Simulation summary

* Ba2NbO6Y (I4/m, No. 87), holes: HSE06 + spin-orbit coupling Seebeck coefficient S at T = 300 K and doping concentration 1e+18 cm⁻³ 766 μV K⁻¹, Seebeck coefficient S at T = 300 K and doping concentration 1e+19 cm⁻³ 568 μV K⁻¹, Seebeck coefficient S at T = 300 K and doping concentration 1e+20 cm⁻³ 370 μV K⁻¹, Seebeck coefficient S at T = 300 K and doping concentration 1e+21 cm⁻³ 174 μV K⁻¹
* CaTa2O6 (Pm-3): r2SCAN meta-GGA elastic bulk modulus 171 GPa